Q: What does r²SCAN+rVV10 give for tetragonal In1 Rb1 Te2 (space group I4/mcm, #140)?
A: The magnetic moment is 0.0 Bohr magnetons per atom.

Task: estimate the DFT-r2SCAN result for Pd5HgAs (space group P4/mmm).
Answer: unscreened plasma frequency ωp from the r²SCAN functional 5.06 eV, r2SCAN resistivity of a square wire of width 8 nm at 300 K 24.9 μΩ·cm, phonon-limited resistivity at 77 K from the Ziman formula (r2SCAN) 1.74 μΩ·cm, temperature coefficient of resistivity (TCR) due to electron-phonon scattering at 300 K, calculated with r2SCAN 0.35 % per K, Drude relaxation time at 300 K (r2SCAN) 20.6 fs and ρ_max/ρ_min over crystal directions in r2SCAN 1.05